Rb2SrSn2S4 (#12), (001) biaxial strain, ε = -1% by PET-OMAD-S (machine-learned potential) → E_strain 1.107 meV per atom, mean biaxial stress (tension positive) -0.589 GPa
IrRhSi2 (#11), (010) biaxial strain, ε = -0.5% by SevenNet-l3i5 (machine-learned potential) → E_strain 0.404 meV per atom, mean biaxial stress (tension positive) -0.892 GPa